Relaxed structures from a DFT study of AlH(CH3) adsorbed on Al/Ni-terminated NiAl(110) precovered with 3.7 (Cp) per nm²

They can include metastable forms and reference structures, such as a clean host or a free molecule. Learned potentials proposed many of the starting structures, and made any amorphous part.

A slab (Al57C31H34Ni56), relaxed in rev-vdW-DF2 with the first 56 atoms held:
178
Lattice="14.112 0 0 -4.704 11.6418 0 0 0 25" pbc="T T F"
Ni 0 0 6
Ni 7.056 0 6
Al 4.704 0.832 6
Al 11.76 0.832 6
Ni 2.352 1.663 6
Ni 9.408 1.663 6
Al 0 2.495 6
Al 7.056 2.495 6
Ni 4.704 3.326 6
Ni 11.76 3.326 6
Al 2.352 4.158 6
Al 9.408 4.158 6
Ni 0 4.989 6
Ni 7.056 4.989 6
Al -2.352 5.821 6
Al 4.704 5.821 6
Ni 2.352 6.652 6
Ni 9.408 6.652 6
Al 0 7.484 6
Al 7.056 7.484 6
Ni -2.352 8.316 6
Ni 4.704 8.316 6
Al 2.352 9.147 6
Al 9.408 9.147 6
Ni 0 9.979 6
Ni 7.056 9.979 6
Al -2.352 10.81 6
Al 4.704 10.81 6
Ni 3.528 0 8.037
Ni 10.584 0 8.037
Al 1.176 0.832 8.037
Al 8.232 0.832 8.037
Ni 5.88 1.663 8.037
Ni 12.936 1.663 8.037
Al 3.528 2.495 8.037
Al 10.584 2.495 8.037
Ni 1.176 3.326 8.037
Ni 8.232 3.326 8.037
Al -1.176 4.158 8.037
Al 5.88 4.158 8.037
Ni 3.528 4.989 8.037
Ni 10.584 4.989 8.037
Al 1.176 5.821 8.037
Al 8.232 5.821 8.037
Ni -1.176 6.652 8.037
Ni 5.88 6.652 8.037
Al 3.528 7.484 8.037
Al 10.584 7.484 8.037
Ni 1.176 8.316 8.037
Ni 8.232 8.316 8.037
Al -1.176 9.147 8.037
Al 5.88 9.147 8.037
Ni -3.528 9.979 8.037
Ni 3.528 9.979 8.037
Al 1.176 10.81 8.037
Al 8.232 10.81 8.037
Al 4.742 0.82 10.046
Al 11.763 0.791 10.048
Al 0.032 2.498 10.035
Al 7.063 2.469 10.039
Ni 11.748 3.308 10.034
Al 2.354 4.124 10.049
Al 9.433 4.157 10.014
Al -2.343 5.796 10.011
Al 0.022 7.468 10.047
Al 2.339 9.101 10.045
Al -2.354 10.775 10.037
Al 4.735 10.788 10.021
Ni 2.364 1.648 10.091
Ni 9.419 1.639 10.104
Ni 4.724 3.312 10.113
Ni 0.026 4.978 10.079
Ni 7.087 4.982 10.098
Al 4.751 5.813 10.059
Ni 2.374 6.633 10.071
Ni 9.424 6.64 10.099
Al 7.056 7.452 10.052
Ni -2.349 8.289 10.097
Ni 4.708 8.286 10.102
Al 9.448 9.145 10.055
Ni 0.013 9.953 10.104
Ni 7.076 9.957 10.064
Ni -4.687 11.632 10.083
Ni 2.363 11.616 10.065
Ni 12.976 1.651 11.882
Ni 8.283 3.328 11.884
Ni 3.555 4.97 11.897
Ni -1.187 6.611 11.909
Ni 8.258 8.291 11.9
Ni 3.558 9.93 11.869
Ni -1.172 11.621 11.896
Ni 5.931 1.664 12.021
Ni 10.602 4.978 11.994
Ni 1.148 8.283 12.043
Ni 5.87 11.556 12.01
Al 10.611 2.425 12.136
Ni 1.204 3.267 12.076
Al -1.165 4.13 12.067
Ni 5.939 6.631 12.08
Ni -3.476 9.972 12.057
Al 1.191 0.812 12.174
Al 8.236 0.763 12.156
Al 3.573 2.453 12.167
Al 5.932 4.149 12.209
Al 1.207 5.796 12.168
Al 8.297 5.772 12.249
Al 3.546 7.432 12.226
Al 10.591 7.422 12.233
Al -1.186 9.098 12.178
Al 5.945 9.112 12.191
Al 1.213 10.781 12.184
Al 8.259 10.788 12.189
H 6.01 1.996 13.814
H 10.155 0.071 13.914
H 10.642 2.423 13.915
H 0.878 8.453 13.854
C 6.542 1.02 13.982
H 5.813 6.877 13.994
C 1.584 7.589 14.011
H -3.332 10.459 14.033
Al 11.066 4.113 14.094
C -2.939 9.434 14.14
C 6.272 10.984 14.072
C 1.254 2.784 14.25
C 6.404 5.949 14.161
C 2.623 3.211 14.335
H 2.921 4.253 14.278
H 12.612 0.797 14.43
H 0.402 3.453 14.363
H 9.24 8.396 14.394
H 3.361 8.836 14.419
C 7.874 0.999 14.535
H 8.561 1.847 14.514
C 2.927 7.84 14.492
C 10.321 8.321 14.469
H 0.078 11.403 14.462
C 7.567 11.41 14.536
C 1.159 11.5 14.502
H 4.733 4.534 14.578
C 5.805 4.703 14.576
H 0.124 5.992 14.612
C 6.041 9.683 14.649
C 1.236 1.404 14.675
C 7.74 5.954 14.679
C 1.14 6.384 14.664
H 8.396 6.815 14.685
C -1.644 9.132 14.694
H 5.085 9.169 14.674
C 3.405 2.123 14.795
H -0.807 9.82 14.772
H 0.343 0.831 14.9
C 2.542 1.029 15.021
H 4.462 2.156 15.038
C 11.071 7.405 15.236
H 2.831 0.062 15.425
C 6.75 4.013 15.372
C 7.929 4.766 15.42
C -1.735 7.901 15.372
C 8.076 10.416 15.398
C 2.039 10.839 15.389
C 3.259 11.526 15.404
C 3.237 6.857 15.46
C 7.147 9.361 15.459
C 2.148 5.98 15.566
H 10.687 6.487 15.673
H 6.589 3.062 15.876
H -0.927 7.434 15.93
H 9.025 10.452 15.931
C 11.719 4.123 15.962
H 8.827 4.493 15.972
H 4.159 6.798 16.037
H 7.253 8.453 16.049
H 1.805 9.947 15.969
H 4.131 11.262 16
H -1.635 4.905 16.123
H 12.191 3.145 16.152
H 2.084 5.129 16.241
H 10.934 4.258 16.722

A slab (Al57C31H34Ni56), relaxed in rev-vdW-DF2 with the first 56 atoms held:
178
Lattice="14.112 0 0 -4.704 11.6418 0 0 0 25" pbc="T T F"
Ni 0 0 6
Ni 7.056 0 6
Al 4.704 0.832 6
Al 11.76 0.832 6
Ni 2.352 1.663 6
Ni 9.408 1.663 6
Al 0 2.495 6
Al 7.056 2.495 6
Ni 4.704 3.326 6
Ni 11.76 3.326 6
Al 2.352 4.158 6
Al 9.408 4.158 6
Ni 0 4.989 6
Ni 7.056 4.989 6
Al -2.352 5.821 6
Al 4.704 5.821 6
Ni 2.352 6.652 6
Ni 9.408 6.652 6
Al 0 7.484 6
Al 7.056 7.484 6
Ni -2.352 8.316 6
Ni 4.704 8.316 6
Al 2.352 9.147 6
Al 9.408 9.147 6
Ni 0 9.979 6
Ni 7.056 9.979 6
Al -2.352 10.81 6
Al 4.704 10.81 6
Ni 3.528 0 8.037
Ni 10.584 0 8.037
Al 1.176 0.832 8.037
Al 8.232 0.832 8.037
Ni 5.88 1.663 8.037
Ni 12.936 1.663 8.037
Al 3.528 2.495 8.037
Al 10.584 2.495 8.037
Ni 1.176 3.326 8.037
Ni 8.232 3.326 8.037
Al -1.176 4.158 8.037
Al 5.88 4.158 8.037
Ni 3.528 4.989 8.037
Ni 10.584 4.989 8.037
Al 1.176 5.821 8.037
Al 8.232 5.821 8.037
Ni -1.176 6.652 8.037
Ni 5.88 6.652 8.037
Al 3.528 7.484 8.037
Al 10.584 7.484 8.037
Ni 1.176 8.316 8.037
Ni 8.232 8.316 8.037
Al -1.176 9.147 8.037
Al 5.88 9.147 8.037
Ni -3.528 9.979 8.037
Ni 3.528 9.979 8.037
Al 1.176 10.81 8.037
Al 8.232 10.81 8.037
Al 4.744 0.827 10.047
Al 11.761 0.808 10.036
Al 0.023 2.471 10.047
Al 7.055 2.452 10.039
Ni 11.796 3.315 10.017
Al 9.431 4.141 9.997
Al -2.314 5.807 10.047
Al 4.741 5.822 10.049
Ni 2.347 6.623 10.012
Al 7.056 7.454 10.045
Al 2.371 9.109 9.992
Ni 0.024 9.97 10.043
Al -2.356 10.765 10.033
Ni 2.377 1.643 10.075
Ni 9.421 1.622 10.07
Ni 4.72 3.315 10.129
Al 2.352 4.117 10.065
Ni 7.077 4.95 10.085
Ni 9.414 6.645 10.062
Al 0.001 7.438 10.065
Ni -2.333 8.274 10.14
Ni 4.759 8.312 10.143
Al 9.444 9.146 10.065
Ni 7.042 9.971 10.099
Al 4.726 10.789 10.06
Ni -4.698 11.627 10.069
Ni 2.354 11.604 10.098
Ni 0.024 4.948 10.158
Ni 8.277 3.27 11.871
Ni 3.565 4.977 11.907
Ni 10.587 4.986 11.904
Ni 1.236 8.303 11.912
Ni 8.21 8.29 11.9
Ni 3.488 9.906 11.889
Ni -1.14 11.59 11.872
Ni 5.928 1.627 12.035
Ni 12.928 1.625 11.969
Ni 1.152 3.259 12.02
Ni -1.18 6.611 12.046
Ni 5.946 6.616 12.028
Al 10.592 2.571 12.065
Al 3.524 7.433 12.127
Ni -3.426 9.96 12.063
Al 8.279 10.755 12.113
Ni 5.875 11.64 12.065
Al 1.219 0.796 12.164
Al 8.261 0.765 12.21
Al 3.551 2.436 12.213
Al -1.195 4.098 12.229
Al 5.932 4.124 12.221
Al 8.287 5.731 12.197
Al 1.232 5.787 12.233
Al 10.556 7.453 12.242
Al -1.105 9.109 12.171
Al 1.202 10.721 12.279
Al 5.873 9.119 12.452
H 10.163 0.194 13.539
H 0.865 3.277 13.836
H -1.304 6.825 13.813
Al 11.838 0.91 13.911
H 5.854 1.973 13.91
H 6.009 6.866 13.929
C 1.638 2.469 13.977
C -0.643 5.92 13.994
C 6.56 5.9 14.028
H -3.458 10.418 13.986
C 6.407 1.02 14.073
C -3.051 9.405 14.172
C 2.975 2.823 14.413
H 3.299 3.86 14.367
H 9.115 8.363 14.411
H 5.015 10.166 14.373
C 5.886 4.717 14.508
C 7.914 5.808 14.497
H 8.62 6.628 14.505
H 1.238 7.048 14.467
C 10.196 8.303 14.536
H -0.043 11.365 14.462
C 1.04 11.457 14.497
C 7.737 0.975 14.617
C 1.315 1.241 14.645
H 8.429 1.818 14.62
H 11.86 4.473 14.586
H 4.805 4.679 14.591
C 0.676 6.116 14.563
C 5.432 9.175 14.582
H 0.332 0.773 14.652
C -1.202 4.764 14.652
H 3.466 8.095 14.889
C -1.812 9.193 14.864
H -0.971 9.877 14.894
C 4.506 8.222 15.191
C 6.802 3.99 15.314
C 8.039 4.632 15.275
H 7.533 9.717 15.26
C 1.94 10.726 15.307
C 3.391 1.862 15.372
C 10.899 7.48 15.443
C 6.644 9.102 15.401
C 3.146 11.436 15.384
C 2.39 0.896 15.494
C -0.268 4.31 15.606
C 0.869 5.133 15.557
C -1.933 8.03 15.64
H 8.952 4.297 15.768
H 1.733 9.769 15.785
C 11.723 1.129 15.866
H 4.331 1.875 15.921
H 6.578 3.083 15.869
H 10.518 6.574 15.913
H 4.019 11.131 15.955
H 2.419 0.022 16.143
H 11.179 2.059 16.103
H 1.754 5.029 16.183
C 5.139 7.597 16.243
H 11.179 0.289 16.324
H 12.711 1.193 16.345
H -0.404 3.459 16.271
H -1.156 7.607 16.276
C 6.468 8.138 16.368
H 4.717 6.818 16.878
H 7.211 7.819 17.1

A slab (Al57C31H34Ni56), relaxed in rev-vdW-DF2 with the first 56 atoms held:
178
Lattice="14.112 0 0 -4.704 11.6418 0 0 0 25" pbc="T T F"
Ni 0 0 6
Ni 7.056 0 6
Al 4.704 0.832 6
Al 11.76 0.832 6
Ni 2.352 1.663 6
Ni 9.408 1.663 6
Al 0 2.495 6
Al 7.056 2.495 6
Ni 4.704 3.326 6
Ni 11.76 3.326 6
Al 2.352 4.158 6
Al 9.408 4.158 6
Ni 0 4.989 6
Ni 7.056 4.989 6
Al -2.352 5.821 6
Al 4.704 5.821 6
Ni 2.352 6.652 6
Ni 9.408 6.652 6
Al 0 7.484 6
Al 7.056 7.484 6
Ni -2.352 8.316 6
Ni 4.704 8.316 6
Al 2.352 9.147 6
Al 9.408 9.147 6
Ni 0 9.979 6
Ni 7.056 9.979 6
Al -2.352 10.81 6
Al 4.704 10.81 6
Ni 3.528 0 8.037
Ni 10.584 0 8.037
Al 1.176 0.832 8.037
Al 8.232 0.832 8.037
Ni 5.88 1.663 8.037
Ni 12.936 1.663 8.037
Al 3.528 2.495 8.037
Al 10.584 2.495 8.037
Ni 1.176 3.326 8.037
Ni 8.232 3.326 8.037
Al -1.176 4.158 8.037
Al 5.88 4.158 8.037
Ni 3.528 4.989 8.037
Ni 10.584 4.989 8.037
Al 1.176 5.821 8.037
Al 8.232 5.821 8.037
Ni -1.176 6.652 8.037
Ni 5.88 6.652 8.037
Al 3.528 7.484 8.037
Al 10.584 7.484 8.037
Ni 1.176 8.316 8.037
Ni 8.232 8.316 8.037
Al -1.176 9.147 8.037
Al 5.88 9.147 8.037
Ni -3.528 9.979 8.037
Ni 3.528 9.979 8.037
Al 1.176 10.81 8.037
Al 8.232 10.81 8.037
Al 4.744 0.815 10.046
Al 0.036 2.49 10.036
Al 7.061 2.463 10.04
Ni 11.754 3.302 10.037
Al 2.357 4.112 10.046
Al 9.437 4.15 10.018
Al -2.338 5.786 10.012
Al 0.029 7.46 10.05
Al 7.067 7.452 10.041
Al 2.346 9.094 10.044
Al 9.451 9.139 10.049
Al -2.352 10.763 10.031
Al 4.734 10.787 10.026
Al 11.767 0.788 10.051
Ni 2.372 1.635 10.07
Ni 9.419 1.634 10.097
Ni 4.722 3.298 10.123
Ni 0.029 4.973 10.092
Ni 7.093 4.976 10.095
Al 4.761 5.81 10.063
Ni 2.382 6.626 10.069
Ni 9.437 6.634 10.096
Ni -2.345 8.278 10.094
Ni 4.718 8.288 10.091
Ni 0.02 9.946 10.107
Ni 7.072 9.952 10.067
Ni -4.676 11.628 10.086
Ni 2.363 11.608 10.064
Ni 12.992 1.64 11.886
Ni 8.278 3.315 11.887
Ni 3.555 4.948 11.884
Ni -1.179 6.593 11.901
Ni 8.263 8.292 11.898
Ni 3.555 9.917 11.873
Ni -1.16 11.584 11.873
Ni 5.919 1.661 12.023
Ni 10.612 4.968 11.999
Ni 1.176 8.257 12.043
Ni -3.482 9.961 12.049
Ni 5.875 11.541 12.018
Al 8.228 0.762 12.147
Al 10.612 2.409 12.128
Ni 1.202 3.282 12.053
Al -1.163 4.11 12.094
Ni 5.999 6.644 12.065
Al 1.229 0.805 12.193
Al 3.548 2.425 12.212
Al 5.925 4.143 12.203
Al 1.232 5.773 12.195
Al 8.311 5.759 12.234
Al 3.577 7.417 12.215
Al 10.601 7.415 12.241
Al -1.175 9.073 12.176
Al 5.936 9.111 12.2
Al 1.221 10.758 12.193
Al 8.268 10.786 12.164
H 5.878 1.931 13.818
H 10.616 2.394 13.897
H 1.026 3.468 13.935
H 0.845 8.382 13.89
H -3.412 10.338 13.933
H 10.003 0.025 14.033
C 6.471 0.983 13.964
C 1.55 7.523 14.032
C 1.681 2.574 14.086
Al 11.036 4.085 14.101
H 6.142 7.051 14.052
C -2.962 9.331 14.081
C 6.154 10.987 14.127
C 6.561 6.038 14.188
H 12.451 0.849 14.445
H 4.654 4.96 14.411
H 9.282 8.2 14.425
H 0.027 11.35 14.408
C 1.111 11.43 14.443
H 8.458 1.852 14.545
C 3.047 2.69 14.539
H 3.591 3.627 14.528
C 5.736 4.886 14.469
H 0.073 5.907 14.536
C 2.882 7.738 14.543
C 10.367 8.198 14.495
H 3.344 8.722 14.517
C 7.455 11.446 14.525
H 0.138 1.048 14.622
C 7.784 0.994 14.558
C 1.182 1.339 14.627
C 1.104 6.261 14.575
C -1.647 9.14 14.633
C 6.025 9.639 14.631
H 5.091 9.091 14.713
H -0.877 9.902 14.688
C 7.838 5.779 14.782
H 8.657 6.485 14.862
C 6.493 3.991 15.261
C -2.937 7.381 15.316
C 7.206 9.322 15.329
C 8.083 10.421 15.262
C 2.193 0.769 15.434
C 3.322 1.593 15.388
C 7.777 4.527 15.428
C 2.116 5.777 15.435
C 3.191 6.677 15.424
C -1.659 7.952 15.395
C 1.982 10.789 15.357
C 3.177 11.514 15.417
H 6.142 3.052 15.68
H 9.073 10.469 15.713
H 10.852 6.476 15.822
H 4.251 1.427 15.928
H 7.397 8.386 15.851
H 1.755 9.888 15.925
H 8.583 4.061 15.994
C 11.566 4.071 16.007
H 2.058 4.861 16.021
H 4.107 6.582 16.005
H -0.82 7.563 15.967
H 4.039 11.266 16.033
H -2.601 11.489 16.006
H -1.692 4.744 16.186
H 11.88 3.046 16.262
H 10.766 4.356 16.708

A slab (Al57C31H34Ni56), relaxed in rev-vdW-DF2 with the first 56 atoms held:
178
Lattice="14.112 0 0 -4.704 11.6418 0 0 0 25" pbc="T T F"
Ni 0 0 6
Ni 7.056 0 6
Al 4.704 0.832 6
Al 11.76 0.832 6
Ni 2.352 1.663 6
Ni 9.408 1.663 6
Al 0 2.495 6
Al 7.056 2.495 6
Ni 4.704 3.326 6
Ni 11.76 3.326 6
Al 2.352 4.158 6
Al 9.408 4.158 6
Ni 0 4.989 6
Ni 7.056 4.989 6
Al -2.352 5.821 6
Al 4.704 5.821 6
Ni 2.352 6.652 6
Ni 9.408 6.652 6
Al 0 7.484 6
Al 7.056 7.484 6
Ni -2.352 8.316 6
Ni 4.704 8.316 6
Al 2.352 9.147 6
Al 9.408 9.147 6
Ni 0 9.979 6
Ni 7.056 9.979 6
Al -2.352 10.81 6
Al 4.704 10.81 6
Ni 3.528 0 8.037
Ni 10.584 0 8.037
Al 1.176 0.832 8.037
Al 8.232 0.832 8.037
Ni 5.88 1.663 8.037
Ni 12.936 1.663 8.037
Al 3.528 2.495 8.037
Al 10.584 2.495 8.037
Ni 1.176 3.326 8.037
Ni 8.232 3.326 8.037
Al -1.176 4.158 8.037
Al 5.88 4.158 8.037
Ni 3.528 4.989 8.037
Ni 10.584 4.989 8.037
Al 1.176 5.821 8.037
Al 8.232 5.821 8.037
Ni -1.176 6.652 8.037
Ni 5.88 6.652 8.037
Al 3.528 7.484 8.037
Al 10.584 7.484 8.037
Ni 1.176 8.316 8.037
Ni 8.232 8.316 8.037
Al -1.176 9.147 8.037
Al 5.88 9.147 8.037
Ni -3.528 9.979 8.037
Ni 3.528 9.979 8.037
Al 1.176 10.81 8.037
Al 8.232 10.81 8.037
Al 0.033 2.483 10.048
Al 7.078 2.482 10.034
Al 9.427 4.157 10.027
Ni 0.016 4.945 10.035
Ni 7.095 5.007 10.013
Al 11.757 5.798 10.008
Ni 9.401 6.631 10.044
Al 7.05 7.479 10.002
Ni 4.661 8.279 10.02
Al 2.328 9.114 10.05
Al 4.751 10.807 10.034
Al 4.743 0.805 10.068
Al 11.776 0.815 10.064
Ni 2.36 1.635 10.091
Ni 9.442 1.651 10.148
Ni 4.684 3.274 10.095
Ni 11.745 3.31 10.06
Al 2.356 4.121 10.067
Al 4.699 5.774 10.062
Ni 2.393 6.622 10.112
Al 0.033 7.484 10.062
Ni -2.312 8.303 10.1
Al 9.446 9.144 10.087
Ni -0.008 9.963 10.113
Ni 7.102 9.99 10.062
Al -2.385 10.759 10.098
Ni 2.384 11.631 10.079
Ni 9.413 11.617 10.115
Ni 13.002 1.678 11.923
Ni 8.265 3.376 11.909
Ni -1.194 6.597 11.887
Ni 5.93 6.632 11.924
Ni 8.181 8.266 11.908
Ni 3.571 9.941 11.867
Ni -1.185 11.603 11.934
Ni 5.99 1.681 12.012
Al 5.928 4.189 12.023
Ni 3.503 4.929 12.038
Ni 10.551 5.022 12.003
Al 5.875 9.067 12.028
Ni 5.924 11.584 12.045
Ni 1.172 3.291 12.094
Al -1.205 4.16 12.101
Al 1.132 5.844 12.075
Al 10.562 7.441 12.074
Ni 1.218 8.305 12.068
Al 1.201 0.772 12.19
Al 8.292 0.76 12.209
Al 3.605 2.404 12.197
Al 10.617 2.503 12.215
Ni -3.602 9.902 12.228
Al 1.216 10.813 12.187
Al 8.243 5.822 12.305
Al 3.602 7.419 12.278
Al -1.163 9.128 12.279
Al 8.194 10.772 12.292
H 10.542 0.062 13.792
H 6.059 2.007 13.835
H 3.234 4.901 13.907
H 1.144 8.7 13.916
C 6.591 1.047 14.024
H 10.568 2.559 13.958
C 2.939 3.821 13.961
C -3.142 8.636 13.994
H 10.422 7.678 14.144
C 1.785 7.812 14.138
C 6.859 11.245 14.067
C 1.565 3.407 14.212
H 0.756 4.125 14.329
Al 10.627 4.326 14.291
C -1.726 8.646 14.432
H 3.728 8.908 14.36
C 7.948 1.008 14.515
H 12.593 1.564 14.549
H 8.64 1.852 14.504
H -1.157 7.721 14.522
C 3.192 7.963 14.477
H 0.142 11.383 14.513
C 1.224 11.518 14.538
C 3.783 2.854 14.595
H 6.391 6.155 14.584
C -3.761 9.794 14.592
H 6.125 9.176 14.694
H 9.278 9.944 14.671
H 4.846 2.996 14.759
C 12.35 0.553 14.873
H 0.278 6.329 14.893
C 1.304 6.694 14.885
C 6.7 10.071 14.938
C 1.627 2.212 14.996
H 7.14 3.612 15.038
C 7.352 5.828 14.979
H -1.047 3.724 15.093
C 2.963 1.894 15.234
C 7.738 4.504 15.208
C 3.372 11.504 15.337
H 0.757 1.668 15.362
C 8.404 6.69 15.412
C 3.507 6.968 15.435
H 8.387 7.777 15.362
C -1.602 9.724 15.352
C -2.807 10.42 15.427
C 2.146 10.829 15.363
C 12.227 4.323 15.481
H -1.514 5.347 15.651
C 2.356 6.204 15.681
H 3.339 1.052 15.809
C 9.063 4.507 15.754
C 9.437 5.905 15.915
H 4.479 6.827 15.907
H 1.939 9.919 15.924
H -0.699 9.955 15.917
H 4.278 11.207 15.866
C 7.358 10.303 16.125
H -3.014 11.281 16.055
C 7.946 11.615 16.083
H 9.448 3.698 16.384
H 2.29 5.353 16.358
H 10.35 6.267 16.387
H 11.97 3.899 16.468
H 13.228 0.427 16.888
H 7.426 9.608 16.962
